CrB-type VB by r2SCAN+rVV10 -> G 251 GPa, modulus of elasticity in tension 584 GPa
Tb3GaO6 (Cmc21) by HSE06 hybrid DFT (remark: 4f levels left out) -> calculated band-gap energy 5.33 eV
Bi4SnTe7 (P-3m1) by the study of doping limits (r2SCAN+rVV10, against HSE06's band edges) -> E_CBM − E_pin for n-type doping 0.232 eV, p-type pinning energy relative to the VBM 0.13 eV
MgHg4Se5 (I-4m2), interstitial H by r2SCAN+rVV10, against HSE06's band edges -> E_f(H_i⁺, EF = E_VBM) 0.56 eV